DFT results

| compound | space group | functional | result |
|---|---|---|---|
| ZrNiBC | P4/nmm | r2SCAN | shortest B–C distance 1.52 Å; shortest Ni–B distance 2.06 Å; shortest Zr–C distance 2.21 Å |
| ZrNi6In | P4/mmm | r2SCAN | N(EF) 0.58 per eV per atom |
| La2PdGe | P21/m | r2SCAN | shear elastic modulus 23.7 GPa; tensile modulus 63.3 GPa; Poisson ratio (ν) 0.34; density 7.02 g/cm³; K 62.9 GPa; universal anisotropy index A^U 0.66 |
| ZrRhGe | P-62m | r2SCAN | per-atom electron population of the occupied Zr(4d) states 3.0; EF-referenced center of mass of the occupied Zr 4d partial DOS -2.65 eV; per-atom electron population of the occupied Rh(4d) states 8.3; EF-referenced center of mass of the occupied Rh 4d partial DOS -3.02 eV; per-atom electron population of the occupied Ge(4s) states 1.3; EF-referenced center of mass of the occupied Ge 4s partial DOS -9.66 eV |